HSE06 gives a neutral vacancy on the bismuth sublattice in Na3Ba3PBi2 (P31m, trigonal) (27 atoms per supercell, pure elements as reference) (remark: doubtful: it includes the strain energy of another functional's geometry) a formation energy of 3.7 eV.
r²SCAN+rVV10 gives a neutral tungsten-on-tellurium antisite (site 3 of 4) in Nb2WSe2Te4 (P3m1, trigonal) (36 atoms per supercell, pure elements as reference) a formation energy of 3.5 eV.
PBEsol predicts that a neutral aluminum-on-ruthenium antisite (next to 4 Al, 9 Cu and 1 Ru) in Ru-Cu-Al compound Ru2Cu7Al3 (P3m1, trigonal) (36 atoms per supercell, pure elements as reference) has a formation energy of -1.2 eV.
rev-vdW-DF2 predicts that a neutral scandium interstitial in Mg-Sc-Hf compound Mg2Sc3Hf (P4/mmm, tetragonal) (24 atoms per supercell, pure elements as reference) (remark: doubtful: it includes the strain energy of another functional's geometry) has a formation energy of 2.8 eV.
r²SCAN predicts that a neutral vacancy on the copper sublattice in Ba-Sr-Cu compound Ba2Sr2Cu (P4/mmm, tetragonal) (30 atoms per supercell, pure elements as reference) has a formation energy of -0.1 eV.
SevenNet-l3i5 (machine-learned potential) predicts that a neutral N vacancy (site 2 of 8) in HfTa2Nb5N8 (P1) (32-atom cell, from the pure elements) has a formation energy of 2.0 eV.
HSE06 predicts that a neutral vacancy on the germanium sublattice in CsGeBrI2 (P1, triclinic) (30 atoms per supercell, pure elements as reference) (remark: doubtful: it includes the strain energy of another functional's geometry) has a formation energy of 1.2 eV.
HSE06+D3(BJ) gives a neutral Sb-on-Hf antisite in HfSbSe4 (C2/m) (36-atom cell, from the pure elements) (remark: doubtful: it includes the strain energy of another functional's geometry) a formation energy of 4.1 eV.
LDA predicts that neutral hydrogen in an interstitial position in lithium calcium hafnium fluoride Li2CaHfF8 (I-4, tetragonal) (24 atoms per supercell, pure elements as reference) (remark: doubtful: it includes the strain energy of another functional's geometry) has a formation energy of 2.5 eV.
HSE06 gives neutral copper in an interstitial position in Ag2HgSiSe2Te2 (C2, monoclinic) (32 atoms per supercell, pure elements as reference) (remark: doubtful: it includes the strain energy of another functional's geometry) a formation energy of 1.1 eV.
HSE06 predicts that a neutral vacancy on the platinum sublattice (site 1 of 4) in Sr-Pt-Zn compound Sr3Pt8Zn (Cm, monoclinic) (36 atoms per supercell, pure elements as reference) (remark: doubtful: it includes the strain energy of another functional's geometry) has a formation energy of 1.6 eV.
r²SCAN+SOC gives a neutral vacancy on the ruthenium sublattice (site 3 of 7) in Ti-Ta-Nb-Ru compound Ti3Ta2Nb2Ru7 (Pm, monoclinic) (28 atoms per supercell, pure elements as reference) (remark: doubtful: it includes the strain energy of another functional's geometry) a formation energy of 2.4 eV.
HSE06 predicts that a neutral vacancy on the scandium sublattice in ScSeS (C2/m, monoclinic) (36 atoms per supercell, pure elements as reference) (remark: doubtful: it includes the strain energy of another functional's geometry) has a formation energy of 7.3 eV.
TPSS gives a neutral vacancy on the titanium sublattice in r-TiAl2 (24-atom simulation cell, Ti-rich chemical potentials) (remark: doubtful: it includes the strain energy of another functional's geometry) a formation energy of 2.3 eV.
SevenNet-l3i5 (machine-learned potential) gives a neutral vacancy on the indium sublattice in titanium indium nitride Ti2InN (R3m, rhombohedral) (28 atoms per supercell, pure elements as reference) a formation energy of 1.4 eV.
r²SCAN+SOC gives a neutral vacancy on the gold sublattice (next to 7 Au, 3 In and 2 Pd) in Pd-Au-In compound PdAu4In (C2/m, monoclinic) (36 atoms per supercell, pure elements as reference) (remark: doubtful: it includes the strain energy of another functional's geometry) a formation energy of 0.5 eV.
PBEsol predicts that a neutral copper-on-tin antisite (next to 12 Cu, 1 Sc and 3 Sn) in Sc-Cu-Sn compound ScCu8Sn3 (P3m1, trigonal) (36 atoms per supercell, pure elements as reference) has a formation energy of -0.1 eV.
HSE06 gives a neutral vacancy on the thorium sublattice in potassium thorium copper sulfide KThCuS3 (Cmcm, orthorhombic) (36 atoms per supercell, pure elements as reference) (remark: doubtful: it includes the strain energy of another functional's geometry) a formation energy of 11.0 eV.
MACE-MPA-0 (machine-learned potential) predicts that a neutral Y interstitial in RbYIn2Cl6 (R3) (30-atom cell, from the pure elements) has a formation energy of 0.2 eV.
HSE06 gives a neutral vacancy on the sulfur sublattice in cesium scandium sulfide CsScS2 (R-3m, rhombohedral) (28 atoms per supercell, pure elements as reference) (remark: doubtful: it includes the strain energy of another functional's geometry) a formation energy of 4.7 eV.
HSE06 gives a neutral vacancy on the oxygen sublattice (next to 1 Si and 2 Sn) in HfSn2SiO8 (Immm, orthorhombic) (24 atoms per supercell, pure elements as reference) a formation energy of 3.7 eV.
HSE06 gives a neutral vacancy on the tungsten sublattice (15-fold site) in V-W compound V9W4 (R-3m, rhombohedral) (52-atom simulation cell, V-rich chemical potentials) (remark: doubtful: it includes the strain energy of another functional's geometry) a formation energy of 5.4 eV.
MACE-MPA-0 (machine-learned potential) predicts that a neutral lithium-on-antimony antisite in potassium lithium antimonide K2LiSb (Cmcm, orthorhombic) (32 atoms per supercell, pure elements as reference) has a formation energy of 2.7 eV.
rMS-RPBEl gives a neutral potassium interstitial in potassium aluminum sulfide KAlS2 (C2, monoclinic) (32 atoms per supercell, pure elements as reference) (remark: doubtful: it includes the strain energy of another functional's geometry) a formation energy of 1.1 eV.